First-principles data

- Ta₂PtTe₆ (space group C2/m, No. 12): r²SCAN+rVV10 Pt 5d partial density of states at the Fermi level per eV per Pt atom 0.14, Ta 5d partial density of states at the Fermi level per eV per Ta atom 1.04, Te 5s partial density of states at the Fermi level per eV per Te atom 0.009, Te 5p partial density of states at the Fermi level per eV per Te atom 0.33
- Ti₂TaNbC₄ (space group P2/m, No. 10): DFT-r2SCAN Ti 3d partial density of states at the Fermi level per eV per Ti atom 0.41, Ta 5d partial density of states at the Fermi level per eV per Ta atom 0.36, Nb 4d partial density of states at the Fermi level per eV per Nb atom 0.50, C 2p partial density of states at the Fermi level per eV per C atom 0.15
- BaPtAl2 (space group R-3m): DFT-r2SCAN Ba 5d partial density of states at the Fermi level per eV per Ba atom 0.83, Pt 5d partial density of states at the Fermi level per eV per Pt atom 0.20, Al 3p partial density of states at the Fermi level per eV per Al atom 0.44
- Fe₄Pd₅Au (space group P4/mmm, No. 123): DFT-r2SCAN Fe 3d partial density of states at the Fermi level per eV per Fe atom 0.91, Pd 4d partial density of states at the Fermi level per eV per Pd atom 0.26, Au 5d partial density of states at the Fermi level per eV per Au atom 0.13
- YTiB₄ (space group P6/mmm, No. 191): DFT-r2SCAN Y 4d partial density of states at the Fermi level per eV per Y atom 0.53, Ti 3d partial density of states at the Fermi level per eV per Ti atom 0.54, B 2p partial density of states at the Fermi level per eV per B atom 0.078
- CaPd5Bi2 (space group Immm): DFT-r2SCAN Ca 3d partial density of states at the Fermi level per eV per Ca atom 0.13, Pd 4d partial density of states at the Fermi level per eV per Pd atom 0.35, Bi 6s partial density of states at the Fermi level per eV per Bi atom 0.068, Bi 6p partial density of states at the Fermi level per eV per Bi atom 0.60
- Sc₂PdSn (space group P2₁/m, No. 11): DFT-r2SCAN Sc 3d partial density of states at the Fermi level per eV per Sc atom 0.40, Pd 4d partial density of states at the Fermi level per eV per Pd atom 0.086, Sn 5s partial density of states at the Fermi level per eV per Sn atom 0.008, Sn 5p partial density of states at the Fermi level per eV per Sn atom 0.087
- Zr₃Te (space group I4̄, No. 82): DFT-r2SCAN Zr 4d partial density of states at the Fermi level per eV per Zr atom 0.80, Te 5s partial density of states at the Fermi level per eV per Te atom 0.014, Te 5p partial density of states at the Fermi level per eV per Te atom 0.068
- TaPd₆Au (space group P4/mmm, No. 123): DFT-r2SCAN Ta 5d partial density of states at the Fermi level per eV per Ta atom 0.41, Pd 4d partial density of states at the Fermi level per eV per Pd atom 0.39, Au 5d partial density of states at the Fermi level per eV per Au atom 0.24
- SrCo₂GaN (space group Cmcm, No. 63): DFT-r2SCAN Sr 4d partial density of states at the Fermi level per eV per Sr atom 0.21, Co 3d partial density of states at the Fermi level per eV per Co atom 1.02, Ga 4s partial density of states at the Fermi level per eV per Ga atom 0.027, Ga 4p partial density of states at the Fermi level per eV per Ga atom 0.28, N 2p partial density of states at the Fermi level per eV per N atom 0.19
- MgFe2Rh4Al (space group P4/mmm): DFT-r2SCAN Fe 3d partial density of states at the Fermi level per eV per Fe atom 0.043, Rh 4d partial density of states at the Fermi level per eV per Rh atom 0.073, Al 3p partial density of states at the Fermi level per eV per Al atom 0.12
- IrTeSe₄ (space group C2/m, No. 12): r²SCAN+rVV10 Ir 5d partial density of states at the Fermi level per eV per Ir atom 0.46, Te 5s partial density of states at the Fermi level per eV per Te atom 0.15, Te 5p partial density of states at the Fermi level per eV per Te atom 0.15, Se 4p partial density of states at the Fermi level per eV per Se atom 0.32
- Sc₄Bi₂O (space group I4/mmm, No. 139): DFT-r2SCAN Sc 3d partial density of states at the Fermi level per eV per Sc atom 0.80, Bi 6s partial density of states at the Fermi level per eV per Bi atom 0.003, Bi 6p partial density of states at the Fermi level per eV per Bi atom 0.040, O 2p partial density of states at the Fermi level per eV per O atom 0.036
- ZrNiSb (space group P6̄m2, No. 187): DFT-r2SCAN Zr 4d partial density of states at the Fermi level per eV per Zr atom 1.35, Ni 3d partial density of states at the Fermi level per eV per Ni atom 0.62, Sb 5s partial density of states at the Fermi level per eV per Sb atom 0.011, Sb 5p partial density of states at the Fermi level per eV per Sb atom 0.099
- V₃Ni₂₀B₆ (space group Fm3̄m, No. 225): DFT-r2SCAN V 3d partial density of states at the Fermi level per eV per V atom 1.46, Ni 3d partial density of states at the Fermi level per eV per Ni atom 0.68, B 2p partial density of states at the Fermi level per eV per B atom 0.22
- Ca2Pd3Al9 (space group C2/c): DFT-r2SCAN Ca 3d partial density of states at the Fermi level per eV per Ca atom 0.26, Pd 4d partial density of states at the Fermi level per eV per Pd atom 0.064, Al 3p partial density of states at the Fermi level per eV per Al atom 0.14